| crystal | case | method | remark | quadrupole coupling C_Q of ⁷¹Ga [MHz] | field-gradient asymmetry η |
|---|---|---|---|---|---|
| low-density a-InGaZnO4 model with ρ = 4.75 g·cm⁻³ | Ga atom (bonded to 4 O at 1.83 to 1.87 Å) (the lower in coupling of 2 such), quenched structure 6, no defects | DFT-r2SCAN | such values missed their lab check; a learned potential made the glass | 9.6 | 0.81 |